At the transition-state theory on HSE06-D3(BJ)//r2SCAN+rVV10 level, the etch step (*O)3Si(OH) + HF(g) + H2O(g) → (*O)2SiF(OH) + *OH + H2O(g) (HF breaking the Si-O back bond, with H2O as the proton's relay) on α-cristobalite SiO2(101) with 4.9 single silanols per nm² (1.63 nm² cell) (remark: r2SCAN+rVV10 missed its lab check on barriers; the products lie above the transition state) shows a log10 k (k in s⁻¹) at 25 °C, starting from the adsorbed state of -9.1, a log10 k (k in s⁻¹) at 250 °C, starting from the adsorbed state of -0.3 and a log10 k (k in s⁻¹) at 600 °C, starting from the adsorbed state of 4.3.

According to transition-state theory on rev-vdW-DF2//r2SCAN+rVV10, the reaction Be (adatom) + In (top layer) → Be (top layer) + In (adatom) (an adatom's exchange into the top layer) on bare InN(11-20) (A = 1.40 nm² per surface cell) (remark: not checked against measurements) has a log10 k (k in s⁻¹) at 400 °C of 10.1, a log10 k (k in s⁻¹) at 550 °C of 10.6 and a log10 k (k in s⁻¹) at 700 °C of 10.9.

According to transition-state theory on HSE06-D3(BJ)//r2SCAN+rVV10, the reaction NH3(g) → NH2* + H* (dissociative adsorption; NH2 goes to the Si adatom and H to the Si rest atom) at an adatom and the nearest rest atom (bare Si and bare Si) on clean Si(111)-2×2 with adatoms (in-plane supercell area of 1.54 nm²) (remark: r2SCAN+rVV10 missed its lab check on barriers; a spin crossing wasn't calculated; its electronic state is in doubt; the surface has already gained unpaired spins) has a log10 k for the surface reaction of the adsorbed reactant (k in s⁻¹, 400 °C) of 8.3, a log10 k for the surface reaction of the adsorbed reactant (k in s⁻¹, 600 °C) of 9.2, a log10 k for the surface reaction of the adsorbed reactant (k in s⁻¹, 800 °C) of 9.8 and a log10 k for the surface reaction of the adsorbed reactant (k in s⁻¹, 1000 °C) of 10.3.

According to transition-state theory on r2SCAN+rVV10, the reaction Cl* + H* → HCl(g) (recombinative desorption) at neighbouring atoms of two dimers in one row (Ge-Cl and Ge-H) on otherwise clean germanium(001)-2×1 with one carbon atom bonded to the first atom as its dimer partner (A = 2.56 nm² per surface cell) (remark: this method missed its lab check on barriers) has a log10 k (k in s⁻¹) at 300 °C of -1.0, a log10 k (k in s⁻¹) at 400 °C of 1.1 and a log10 k (k in s⁻¹) at 500 °C of 2.7.

At the transition-state theory on HSE06-D3(BJ)//r2SCAN+rVV10 level, the etch step *Al + *OH + HF(g) + NH3(g) → *Al-F + H2O(g) + NH3(g) (HF turning OH into H2O, with NH3 as the proton's relay) on hydroxylated α-Al2O3(0001), with 15.3 bridging OH per nm² (1.37 nm² cell) (remark: not checked against measurements; a lower path may exist; a surface atom is also pulled from its site; the products lie above the transition state) shows a log10 k (k in s⁻¹) at 25 °C, starting from the adsorbed state of -18.6, a log10 k (k in s⁻¹) at 250 °C, starting from the adsorbed state of -5.7 and a log10 k (k in s⁻¹) at 600 °C, starting from the adsorbed state of 1.1.

At the transition-state theory on RPBE//r2SCAN+rVV10 level, the reaction Cl* + H* → HCl(g) (recombinative desorption) at neighbouring atoms of two dimers in one row (Si-Cl and Si-H) on Ge(001)-(2×1) with first-layer atoms of Si and all other surface sites capped by H (A = 2.56 nm² per surface cell) (remark: r2SCAN+rVV10 missed its lab check on barriers; a state with two lone dangling bonds may have a lower, spin-polarized form; the products lie above the transition state; the saddle may be that of another motion) shows a log10 k (k in s⁻¹) at 300 °C of -9.1, a log10 k (k in s⁻¹) at 400 °C of -5.8 and a log10 k (k in s⁻¹) at 500 °C of -3.3.

According to transition-state theory on r2SCAN+rVV10, the reaction SiHCl3(g) → SiHCl2* + Cl* (dissociative adsorption) at the two atoms of one dimer (bare Si and bare Si) on H-passivated Si0.75Ge0.25(001)-2×1, except at the reaction site, pseudomorphic to Si with −1.0% in-plane strain (A = 2.36 nm² per surface cell) (remark: this method missed its lab check on barriers; one random arrangement of the alloy) has a log10 k (s⁻¹) for barrier crossing from the adsorbed state, 800 °C of 10.9 and a log10 k (s⁻¹) for barrier crossing from the adsorbed state, 1000 °C of 11.0.

At the transition-state theory on RPBE//r2SCAN+rVV10 level, the etch step *MoF + *F → MoF2(g) (the Mo is an adatom, and takes F from the terrace) on Mo(110) with 3.6 F per nm² on its terrace (1.12 nm² cell) (remark: not checked against measurements; a higher saddle may lie on the way; the products lie above the transition state) shows a log10 k for crossing the barrier at 25 °C (k in s⁻¹) of -2.0, a log10 k for crossing the barrier at 250 °C (k in s⁻¹) of 4.1 and a log10 k for crossing the barrier at 600 °C (k in s⁻¹) of 7.4.

According to transition-state theory on r2SCAN+rVV10, the etch step *RuO2 + *Cl → RuO2Cl(g) (the Ru is an adatom, and takes Cl from the terrace) on Ru(0001) with a terrace Cl density of 4.0 per nm² (surface area of 1.01 nm² per cell) (remark: not checked against measurements; a higher saddle may lie on the way; the products lie above the transition state) has a log10 k for crossing the barrier at 25 °C (k in s⁻¹) of 1.9, a log10 k for crossing the barrier at 250 °C (k in s⁻¹) of 6.7 and a log10 k for crossing the barrier at 600 °C (k in s⁻¹) of 9.2.

According to transition-state theory on HSE06-D3(BJ)//r2SCAN+rVV10, the reaction NH2* → NH* + H* (decomposition of an adsorbed fragment; the group's H moves to a surface C atom that is two bonds from its site) at two neighbouring top atoms (C-NH2 and bare C) on 4H-polytype SiC(000-1) otherwise covered by H (A = 0.98 nm² per surface cell) (remark: r2SCAN+rVV10 missed its lab check on barriers) has a log10 k (k in s⁻¹) at 1100 °C of 8.7, a log10 k (k in s⁻¹) at 1350 °C of 9.4 and a log10 k (k in s⁻¹) at 1600 °C of 9.9.

According to transition-state theory on RPBE//r2SCAN+rVV10, the etch step (*N)3Si(NH2) + HF(g) + H2O(g) → (*N)2SiF(NH2) + *NH + H2O(g) (HF breaking the Si-N back bond, with H2O as the proton's relay) on amorphous Si3N4 with 4.3 NH2 and 4.3 NH per nm² (at the Si that starts bonded to N at 1.73, N at 1.73, N at 1.79 and N at 1.79 Å, whose 1.79 Å bond breaks, 1.16 nm² cell) (remark: r2SCAN+rVV10 missed its lab check on barriers; a higher saddle may lie on the way; a lower path may exist; its edge-sharing tetrahedra may be unusually reactive; one patch of a glass that a learned potential made; one site of one small amorphous model; the surface is metastable, as it has a lower form) has a log₁₀ of the surface reaction rate constant k (s⁻¹) from the adsorbed state at 25 °C of -11.2, a log₁₀ of the surface reaction rate constant k (s⁻¹) from the adsorbed state at 250 °C of -0.7 and a log₁₀ of the surface reaction rate constant k (s⁻¹) from the adsorbed state at 600 °C of 5.0.

According to transition-state theory on HSE06-D3(BJ)//r2SCAN+rVV10, the reaction O-Hf(C5H5)(NMe2)2* + H2O → O-Hf(C5H5)(NMe2)(OH)* + HNMe2 (co-reactant's ligand exchange; following O-H* + HfCp(NMe2)3 → O-Hf(C5H5)(NMe2)2* + HNMe2; the grafted Hf is bonded to one O of the surface) on amorphous Ta2O5 surface with an OH density of 4.7 nm⁻² (A = 1.27 nm² per surface cell) (remark: r2SCAN+rVV10 missed its lab check on barriers; a higher saddle may lie on the way; a lower path may exist; one patch of a glass that a learned potential made; the barrier may be largely the molecule's release from another site; the products lie above the transition state) has a log10 k (s⁻¹) for barrier crossing from the adsorbed state, 300 °C of 7.7 and a log10 k (s⁻¹) for barrier crossing from the adsorbed state, 400 °C of 8.3.

According to transition-state theory on rev-vdW-DF2//r2SCAN+rVV10, the reaction C-H* + HfCl4 → C-HfCl3* + HCl (ligand exchange on a hydrogen-ended surface) on diamond(111), with one H on each top C atom (A = 0.88 nm² per surface cell) (remark: not checked against measurements) has a log10 k (s⁻¹) for barrier crossing from the adsorbed state, 300 °C of -18.7 and a log10 k (s⁻¹) for barrier crossing from the adsorbed state, 400 °C of -14.1.

At the transition-state theory on RPBE//r2SCAN+rVV10 level, the reaction O-GaMe2* + H2O → O-GaMe(OH)* + CH4 (co-reactant's ligand exchange; following O-H* + GaMe3 → O-GaMe2* + CH4; the grafted Ga is bonded to one O and one OH of the surface) on hydroxylated rutile SnO2(110), with 4.7 terminal OH and 4.7 bridging OH per nm² (1.29 nm² cell) (remark: r2SCAN+rVV10 missed its lab check on barriers; sensitive to the slab's thickness) shows a log10 k (s⁻¹) for barrier crossing from the adsorbed state, 300 °C of 2.9 and a log10 k (s⁻¹) for barrier crossing from the adsorbed state, 400 °C of 4.5.

At the transition-state theory on HSE06-D3(BJ)//r2SCAN+rVV10 level, the reaction N-H* + SiMe3(NMe2) → N-SiMe3* + HNMe2 (first ligand exchange) on NH2/H-terminated GaN(10-10), with one NH2 per surface Ga and one H per surface N (A = 0.99 nm² per surface cell) (remark: r2SCAN+rVV10 missed its lab check on barriers) shows a log10 k (s⁻¹) for barrier crossing from the adsorbed state, 100 °C of -10.7, a log10 k (s⁻¹) for barrier crossing from the adsorbed state, 200 °C of -5.7, a log10 k (s⁻¹) for barrier crossing from the adsorbed state, 300 °C of -2.5 and a log10 k (s⁻¹) for barrier crossing from the adsorbed state, 400 °C of -0.2.

According to transition-state theory on rev-vdW-DF2//r2SCAN+rVV10, the etch step *WO2 + *F → WO2F(g) (the W is an adatom, and takes F from the terrace) on W(110) with 0.9 F per nm² on its terrace (1.13 nm² cell) (remark: not checked against measurements; a higher saddle may lie on the way; the products lie above the transition state) has a log10 k for crossing the barrier at 25 °C (k in s⁻¹) of -1.8, a log10 k for crossing the barrier at 250 °C (k in s⁻¹) of 4.4 and a log10 k for crossing the barrier at 600 °C (k in s⁻¹) of 7.7.

According to transition-state theory on HSE06-D3(BJ)//r2SCAN+rVV10, the reaction Ge-H* + InMe3 → Ge-InMe2* + CH4 (ligand exchange on a hydrogen-ended surface) on Ge(100)-(2×1) with H-Ge-Ge-H surface dimers (A = 1.28 nm² per surface cell) (remark: not checked against measurements) has a log10 k (s⁻¹) for barrier crossing from the adsorbed state, 300 °C of 4.8 and a log10 k (s⁻¹) for barrier crossing from the adsorbed state, 400 °C of 5.9.

At the transition-state theory on rev-vdW-DF2//r2SCAN+rVV10 level, the reaction SiH2* → SiH* + H* (decomposition of an adsorbed fragment; the group's H moves to a surface Si atom that is two bonds from its site) bridging the two atoms of one dimer (Si and Si) on otherwise adsorbate-free Si(001) 2×1 surface with one P atom in the subsurface directly under the adsorption site (A = 2.36 nm² per surface cell) (remark: r2SCAN+rVV10 missed its lab check on barriers) shows a log10 k (k in s⁻¹) at 400 °C of 8.8, a log10 k (k in s⁻¹) at 600 °C of 9.8, a log10 k (k in s⁻¹) at 800 °C of 10.4 and a log10 k (k in s⁻¹) at 1000 °C of 10.8.

At the transition-state theory on HSE06-D3(BJ)//r2SCAN+rVV10 level, the reaction O-H* + ZrCp(NMe2)3 → O-Zr(C5H5)(NMe2)2* + HNMe2 (first ligand exchange) on amorphous HfO2 with 6.7 OH per nm² (1.19 nm² cell) (remark: r2SCAN+rVV10 missed its lab check on barriers; a barrierless path may exist; one patch of a glass that a learned potential made) shows a log10 k (s⁻¹) for barrier crossing from the adsorbed state, 100 °C of 11.9.

At the transition-state theory on rev-vdW-DF2//r2SCAN+rVV10 level, the ligand transfer O* + Hacac → O-H* + acac*, which hands acac to a top Y atom (originally bonded to 5 O) on (111)-oriented bixbyite Y2O3 with a clean surface (surface area of 1.94 nm² per cell) (remark: not checked against measurements; a lower path may exist) shows a log10 k (k in s⁻¹) at 150 °C, starting from the adsorbed state of 11.6, a log10 k (k in s⁻¹) at 250 °C, starting from the adsorbed state of 11.8 and a log10 k (k in s⁻¹) at 350 °C, starting from the adsorbed state of 12.0.

According to transition-state theory on r2SCAN+rVV10, the reaction Cl* + H* → HCl(g) (recombinative desorption) at the two atoms of one dimer (Si-Cl and Si-H) on H-terminated Si0.25Ge0.75(001)-(2×1) apart from the reaction site (A = 2.51 nm² per surface cell) (remark: this method missed its lab check on barriers; one random arrangement of the alloy; the products lie above the transition state) has a log10 k (k in s⁻¹) at 300 °C of -10.2, a log10 k (k in s⁻¹) at 400 °C of -6.6 and a log10 k (k in s⁻¹) at 500 °C of -3.9.

According to transition-state theory on HSE06-D3(BJ)//r2SCAN+rVV10, the reaction CH3* + H* → CH4(g) (recombinative desorption) at two neighbouring top atoms (Ga-CH3 and Ga-H) on In0.25Ga0.75N(0001) with co-adsorbed H on surrounding sites (3/4 ML H, 1.11 nm² supercell) (remark: r2SCAN+rVV10 missed its lab check on barriers; one random arrangement of the alloy) has a log10 k (k in s⁻¹) at 700 °C of 0.2, a log10 k (k in s⁻¹) at 900 °C of 2.5 and a log10 k (k in s⁻¹) at 1100 °C of 4.1.

According to transition-state theory on HSE06-D3(BJ)//r2SCAN+rVV10, the reaction O-HfCl3* + H2O → O-HfCl2(OH)* + HCl (co-reactant's ligand exchange; following O-H* + HfCl4 → O-HfCl3* + HCl; the grafted Hf is bonded to one O and two OH of the surface) on La2O3 (0001) (hexagonal, hydroxylated, 10.0 OH/nm²) (A = 1.20 nm² per surface cell) (remark: r2SCAN+rVV10 missed its lab check on barriers; a higher saddle may lie on the way; a lower path may exist; the barrier may be largely the molecule's release from another site) has a log10 k (s⁻¹) for barrier crossing from the adsorbed state, 400 °C of -0.1.